Computed values

Compound, Space group, System, Functional, Remark, Transverse orbital magnetoresistance ratio averaged over three axes for field times mean free path of 100 T nm [%], Transverse orbital magnetoresistance ratio averaged over three axes for field times mean free path of 1000 T nm [%], "Relative resistivity change from orbital motion in a longitudinal magnetic field, averaged over three axes at Bℓ = 100 T nm [%]", "Relative resistivity change from orbital motion in a longitudinal magnetic field, averaged over three axes at Bℓ = 1000 T nm [%]"
ZrGeTe, P4/nmm, geometry optimized at the r²SCAN level, HSE06 + Boltzmann transport with a constant mean free path, not checked against measurements, 3.9, 130, 3.0, 54
Zr5Sn4, P63/mcm, r2SCAN structure, PBEsol + Boltzmann transport with a constant mean free path, not checked against measurements, 5.4, 93, 2.3, 28
LaB2C2, P4/mbm, geometry optimized at the r²SCAN level, r2SCAN+SOC + Boltzmann transport with a constant mean free path, not checked against measurements, 1.7, 30, 0.098, 3.2
Pt2Te3, R-3m, geometry optimized at the r²SCAN level, PBEsol + Boltzmann transport with a constant mean free path, "not checked against measurements; without dispersion, so weakly bound layers or chains may lie too far apart", 2.5, 68, 2.5, 60
hafnium silicon telluride, P4/nmm, geometry optimized at the r²SCAN level, LAK + Boltzmann transport with a constant mean free path, "not checked against measurements; without dispersion, so weakly bound layers or chains may lie too far apart", 3.2, 94, 2.8, 58
SrOs2P2, I4/mmm, geometry optimized at the r²SCAN level, r2SCAN + Boltzmann transport with a constant mean free path, not checked against measurements, 0.39, 21, 0.049, 1.9
Li2CuSn2, I41/amd, geometry optimized at the r²SCAN level, r2SCAN+SOC + Boltzmann transport with a constant mean free path, not checked against measurements, 2.0, 46, 0.83, 17
HgCd2, I4/mmm, geometry optimized at the r²SCAN level, LAK + Boltzmann transport with a constant mean free path, not checked against measurements, 2.3, 46, 1.6, 24
lanthanum ditelluride, Pma2, "crystal structure from r2SCAN, cell edges b, a, c in order of increasing length", r2SCAN+SOC + Boltzmann transport with a constant mean free path, "not checked against measurements; without dispersion, so weakly bound layers or chains may lie too far apart; its Fermi surface is small, so slight doping could change this greatly", 7.2, 180, 0.31, 3.5